{"compound": "Pb4STe3", "space_group": "P4/mmm", "system": "uniaxially strained by -1% along [001]", "method": "optPBE-vdW", "strain energy [meV atom⁻¹]": 1.222, "tension-positive uniaxial stress [GPa]": -1.150}
{"compound": "MgZn3O4", "space_group": "Pmc21", "system": "+3% shear strain between [010] and [001]", "method": "PET-MAD-S 1.6 (machine-learned potential)", "strain energy [meV atom⁻¹]": 1.299, "shearing stress [GPa]": 1.200}